We ran DD-r2SCAN on a carbon–vacancy defect pair (C(N)–V(Al)) in 2H-AlN (M_tot = 1 μ_B at q = +3, M_tot = 0 μ_B at q = +2) (remark: it has rearranged away from the named sites; the same atoms are lower as another defect; an unsure charge correction; the carrier changes its orbital on the way; from an extrapolated curve; such barriers missed their lab check, and real ones can be far lower) and found that its classical hole-capture energy barrier from the crossing of the configuration-coordinate curves, initial charge +2 is 0.04 eV.

We ran HSE06 hybrid DFT on Hf on Y's site in cubic Y2O3 [Ia-3] (charge 0, spin 1/2, on the Y site with 6 O at a mean 2.28 Å, about C1 symmetry, nucleus: O with 4 Y at 2.21 to 2.29 Å, 4.47 Å from the atom with the most spin) and found that its ¹⁷O A_iso is -14.7 MHz, its anisotropic part b of the ¹⁷O hyperfine interaction (A∥ = a_iso + 2b) is -3.55 MHz, its Voronoi spin population of the atom is 0.066 electrons, its s contribution to the site's PAW-sphere spin magnetisation is 0.002 electrons and its p-orbital spin population in the atom's PAW sphere is 0.014 electrons.

We ran r2SCAN with HSE06 band edges on beryllium on the cerium site (Be(Ce)) in ceria (CeO2) [#225] (under the most favourable growth conditions for the dopant, Δμ_Be = -4.85 eV and Δμ_Ce = -8.97 eV relative to the elemental phases) (remark: not checked against measurements) and found that its charge-state -2 formation energy (EF at the VB maximum) is 8.23 eV and its ΔHf (EF = E_VBM + Eg/2) is 4.60 eV.

When H2_ad → 2 H_ad on Rh(211) with a preadsorbed O layer of 7.5 atoms nm⁻² (surface cell area 1.07 nm²) is calculated with r2SCAN+rVV10//rev-vdW-DF2 (remark: the same calculation in rev-vdW-DF2 missed its lab check on clean surfaces' barriers; the slab's lower magnetic state isn't used), the transition-state energy relative to the adsorbed reactant is 0.01 eV, the Ea,rev (from separately adsorbed products) is 0.38 eV and the coverage-induced shift of the transition-state energy from its clean-surface value, both relative to the gas phase is 0.26 eV.

When the reaction Si-Si + HCl → Si-Cl + H-Si of one molecule with one Si-Si bond in silicon-rich hydrogenated amorphous silicon nitride (SiN:H) with 13% H (modelled as Si52N56H16) (at one 2.44 Å bond picked as typical, with the attacked Si bonded to 3 N and 1 Si, and the leaving Si to 3 N and 1 Si at angles of 90°, 114° and 119° to the bond) is calculated with r2SCAN+rVV10 (remark: not checked against measurements; the glass is a bond-switching model), the initial-state energy (molecule next to the bond) referenced to the free gas and the bare glass is 3.83 eV.

We ran r2SCAN meta-GGA on an O atom (bonded to 1 Ga and 3 Zn; 2.79 Å from the defect) at an O vacancy (charge +2; the missing O was bonded to 1 Ga and 3 Zn; nearest metals Ga at 1.8 Å, Zn at 2.0 Å, Zn at 2.3 Å, Zn at 2.5 Å and Ga at 2.9 Å) in amorphous 1:1:4 indium-gallium-zinc oxide (remark: such values missed their lab check; a learned potential made the glass) and found that its C_Q(¹⁷O) is -2.78 MHz and its EFG tensor asymmetry is 0.31.

We ran r2SCAN+rVV10//rev-vdW-DF2 on SiHI2 adsorbed on Si-terminated NiSi2(111) precovered with 15.6 Ni per nm² (surface cell area 1.15 nm²) (remark: the same calculation in rev-vdW-DF2 missed its lab check on clean surfaces) and found that its formation energy w.r.t. HI(g) + SiH4(g) + H2(g) is -4.49 eV and its adsorption energy penalty vs. the clean surface (positive = weaker binding) is -1.89 eV.

We ran PBEsol on r2SCAN geometries on Sb migration by the vacancy mechanism in MoSi2 [I4/mmm] (on Si's site, paired with a vacancy of Si) (remark: not checked against measurements; activation energies built on it missed their lab check) and found that its Em in the (001) plane is 0.97 eV, its upper bound on the migration barrier for three-dimensional diffusion is 1.81 eV and its maximum saddle-point energy of the dopant-moving jumps, with the lowest dopant–vacancy pair as zero is 0.80 eV.

When ruthenium on the gallium site (Ru(Ga)) in wurtzite GaN [#186] (charge +2, spin 1/2, about Cs symmetry, nucleus: N with 1 Ru at 1.93 Å and 3 Ga at 2.02 to 2.03 Å, 1.93 Å from the atom with the most spin) is calculated with HSE06 hybrid DFT, the a_iso(¹⁴N) is 0.59 MHz, the axial part b of the ¹⁴N hyperfine interaction (A∥ = a_iso + 2b) is 4.19 MHz, the ¹⁴N quadrupole coupling constant e²qQ/h is 1.71 MHz, the asymmetry parameter of the electric-field-gradient (EFG) tensor is 0.70, the Voronoi spin population of the atom is 0.057 electrons and the s contribution to the site's PAW-sphere spin magnetisation is 0.001 electrons.

When the reaction ScCp3* → Sc(cyclo[CCHCHCHCH])Cp2* + H* on Al/Sc-terminated Al3Sc(111) precovered with 3.4 C2H5 per nm² (surface cell area 2.03 nm²) is calculated with optB88-vdW//rev-vdW-DF2 (remark: the same calculation in rev-vdW-DF2 missed its lab check on clean surfaces' barriers; the surface itself rearranges; the layer rearranges into a higher form than its reference, and a lower one may exist; any barrier to entering the layer is left out), the apparent activation energy relative to the gas-phase reactant is -0.12 eV.

When SiHCl3(ads) → SiHCl2(ads) + Cl(ads) over EtCp-precovered (1.9 per nm²) Ni/Si-terminated NiSi(111) (surface cell area 1.54 nm²) is calculated with optB88-vdW//rev-vdW-DF2 (remark: not checked against measurements), the surface reaction energy ΔE, each adsorbate in its own cell is -1.49 eV.

We ran r2SCAN meta-GGA on gold diffusion via vacancies in IrSi [#62] (substitutional on the Ir site, paired with an Ir vacancy, b < a < c setting) (remark: not checked against measurements; an upper bound; activation energies built on it missed their lab check) and found that its migration energy along [010] is 3.20 eV, its upper bound on the migration barrier within the (001) plane is 3.38 eV, its upper bound on the migration barrier for three-dimensional diffusion is 3.39 eV and its maximum saddle-point energy of the dopant-moving jumps, with the lowest dopant–vacancy pair as zero is 2.81 eV.